Calculated properties

DFT (LDA) gives a bilayer of MoSiGeN4 (N-Si-N-Mo-N-Ge-N from the bottom) on MoSiGeN4 (N-Ge-N-Mo-N-Si-N from the bottom) sliding from AbBcBbA BcCaCcB to AbBcBbA CaAbAaC stacking (stacking listed bottom to top, anions in uppercase) (remark: not checked against measurements; the LDA lacks long-range dispersion) an interlayer binding energy of 9.61 meV/Å². PBEsol on HSE06 geometries predicts that Mn_{Si} in 3C-silicon carbide (3C polytype, charge -1, spin 2, about Cs symmetry, nucleus: Si with 4 C at 1.86 to 1.90 Å, 3.07 Å from the atom with the most spin, mean of 4 alike, the lower in isotropic coupling's size of 2 such) (remark: the isotropic part lacks core polarization) has an isotropic ²⁹Si hyperfine coupling a of -7.06 MHz and an axial ²⁹Si hyperfine coupling b (A∥ = a + 2b) of -0.51 MHz. transition-state theory on HSE06-D3(BJ)//r2SCAN+rVV10 gives the reaction O-WF5* + H2O → O-WF4(OH)* + HF (co-reactant's ligand exchange; following O-H* + WF6 → O-WF5* + HF; the grafted W is bonded to one O of the surface) on hydroxylated α-Al₂O₃(0001), with 15.3 bridging OH per nm² (A_cell = 1.37 nm²) (remark: r2SCAN+rVV10 missed its lab check on barriers) a log10 of the rate constant of crossing the barrier in s⁻¹ (from the adsorbed state, 300 °C) of 2.0 and a log10 of the rate constant of crossing the barrier in s⁻¹ (from the adsorbed state, 400 °C) of 3.3. DFT-r2SCAN predicts that vacancy-mediated cadmium diffusion in tungsten (W) in Pm3̄n (on the W sublattice, in a pair with one W vacancy) (remark: this method missed its lab check on differences between solutes) has an activation energy of diffusion with equilibrium vacancies of 6.37 eV and an activation energy of diffusion at a fixed vacancy concentration of 2.61 eV. TASK predicts that a Si vacancy near the interface of Si2N2O on Si(001) (3.5 Å into the Si from interface 2, at a site bonded to 4 Si) (remark: one site in one model; includes a wider rearrangement of the stack; the carrier is trapped on other atoms nearby; the same calculation in HSE06 missed its lab check) has a transition level above valence band of Si (-1/-2) of 0.76 eV. RPBE on r2SCAN geometries predicts that Li migration by the vacancy mechanism in Pd2Si in P-62m (on Pd's site, paired with a vacancy of Pd, rich limits set by the pure elements or spontaneous vacancies, ignoring other compounds) (remark: the same calculation in r2SCAN missed its lab check; the whole cell distorts, so it may depend on the cell's size; diffusion in real samples may be far faster) has an activation energy of diffusion with equilibrium vacancies (Pd-rich) of 2.47 eV and an activation energy of diffusion with equilibrium vacancies (Si-rich) of 1.48 eV. RPBE predicts that the Σ3 (112)[11̄0] symmetric tilt CSL boundary in CsCl-type RhAl with Al substituted by Cl (1 solute atom per 0.87 nm²) (remark: not checked against measurements) has a segregation energy from a substitutional site in bulk RhAl (negative if bound) (most stable site) of -0.64 eV. B3LYP-D4/C-PCM with no outer waters predicts that [GaI₂(H₂O)₄]+ in aqueous media (octahedral structure, 2S + 1 = 1) has a O-H bond length of the most positive H of 0.974 Å, a zero-point energy of 266.7 kJ/mol and a coordination number of Ga of 6. DFT-r2SCAN predicts that an O vacancy with added H and OH near the interface of SiO2 on Si(001) (model 3) (0.4 Å deep in a-SiO₂, measured from interface 1) (remark: one site in one model; its depth differs with its charge; this method missed its lab check) has a Si-H bond length (charge state 0) of 1.468 Å, a harmonic Si-H stretch wavenumber (charge state 0) of 2331 cm-1, an anharmonic Si-H stretch wavenumber (charge state 0) of 2276 cm-1, a harmonic Si-D stretch wavenumber (charge state 0) of 1677 cm-1 and an anharmonic Si-D stretch wavenumber (charge state 0) of 1649 cm-1. LAK on r2SCAN geometries predicts that an H atom (neighbours Ga at 1.71 Å (which has 3 O), Ga at 1.71 Å (3 O); nearest O at 2.81 and 2.81 Å) at an O vacancy holding two H (charge +2; as one H on metal and a hydroxyl; the missing O was bonded to 3 Ga; nearest metals Ga at 1.9 Å, Ga at 1.9 Å, Ga at 3.1 Å, Ga at 3.8 Å and Ga at 3.9 Å) in amorphous indium gallium oxide with an atomic In:Ga ratio of 1:5 (remark: such values missed their lab check, which had only other elements; a learned potential made the glass) has a quadrupole coupling C_Q of ²H of 0.075 MHz and a field-gradient asymmetry η of 0.34. ωB97M-V/SMD//B3LYP-D4 predicts that H₃O⁺-mediated Ge–Si bond hydrolysis in Ge(OH)₃–SiH₃ (SiGe cluster model) in aqueous solution (3 extra explicit H2O, [etchant] = 1 M, dissociative mechanism) (remark: this method missed its lab check; probably too high, as the hydronium must stay beside the bond) has an electronic energy of the reactant complex relative to the separated reactants of -46.5 kJ/mol, an electronic energy of the first transition state relative to the separated reactants (Ge-Si breaks and H transfer) of 170.5 kJ/mol, an electronic energy of the intermediate relative to the separated reactants (with the bond broken and nothing in its place) of 108.2 kJ/mol and an electronic energy of the product complex relative to the separated reactants of -41.3 kJ/mol. HSE06 on r2SCAN geometries gives a Zn atom (bonded to 4 O; 2.36 Å from the defect) at two interstitial H from a split H2 (charge 0; as one H on metal and a hydroxyl; the metals nearest to either H are Zn at 1.6 Å, Zn at 2.4 Å, Zn at 2.4 Å, Zn at 2.5 Å and In at 2.6 Å) in amorphous indium zinc oxide with an atomic In:Zn ratio of 1:2 (remark: such values missed their lab check; a learned potential made the glass) a quadrupole coupling C_Q of ⁶⁷Zn of 18.3 MHz. DFT-r2SCAN predicts that N at a vacancy trap site in tantalum (Ta) in Im3̄m (nearest neighbors of N: 6 Ta) (remark: rough, from a coarse k-mesh) has a relaxation volume of -2.8 Å³. HSE06 ΔSCF on r2SCAN+rVV10 geometries gives a surface O atom (bonded to 2 H and Ga; donating 2 H bonds to O; 0.1 Å below the adsorbate-free surface's top heavy atom) beside the adsorbed product of the step O-H* + Si2Cl6 → O-Si(SiCl3)Cl2* + HCl (SiCl3 = trichlorosilyl) on GaN(0001) with OH (θ = 3/4) and H₂O (θ = 1/4) coadsorbed on separate top-layer Ga atoms (surface concentration Γ = 0.95 nm⁻²) (remark: its lab check passed, but had no case like this; the slab has an unscreened polarization field; the surface is metastable, as it has a lower form; the slab's own field lowers the top's lines by roughly 0.2 eV against the substrate's; the product may have lower forms) a core-level O 1s binding energy (from the vacuum level of the adsorbate-free surface, calibrated to one measured line) of 538.10 eV. HSE06 on r2SCAN geometries predicts that AlP (F-43m) with Si on 3.12% of the Al sites (7.6×10²⁰ cm⁻³) (periodic array of neutral dopants, at the undoped r2SCAN lattice, no spin-orbit coupling) (remark: not checked against measurements) has a shift of the valence band edge on doping (aligned at the host's cores) of -0.031 eV, a spectral weight kept by the valence band edge of 99 %, a share of the valence band edge on Si of 0.3 %, a shift of the conduction band edge on doping (aligned at the host's cores) of -0.074 eV, a spectral weight kept by the conduction band edge of 98 % and a share of the conduction band edge on Si of 3.5 %. ωB97X-D3(BJ) predicts that the gas-phase reaction Rh(Me-amd)(CO)₂ + CH₃CH₂I → Rh(Me-amd)(C₂H₅)I(CO)₂ (Me-amd: N,N'-dimethylacetamidinate) (remark: a species has a lower, rearranged form; the path may end in a higher isomer of the product) has a Hirshfeld charge on the Rh in the product of 0.40 e.